Simulation summary

| Crystal | Case | Theory | Remark | Bader charge on the attacked Se atom [e] | Bader charge q(Se) of the leaving atom [e] | net atomic charge of the molecule's Br from Bader analysis [e] | Bader charge on the transferred H atom [e] |
|---|---|---|---|---|---|---|---|
| GeSe2 glass | reaction Se-Se + HBr → Se-Br + H-Se of one molecule with one Se-Se bond, at one 2.41 Å bond picked for a low transition state, with the attacked Se bonded to 1 Ge and 1 Se, and the leaving Se to 1 Ge and 1 Se at an angle of 86° to the bond, in the product | r²SCAN+rVV10 | a learned potential made the glass | -0.09 | -0.20 | -0.24 | -0.03 |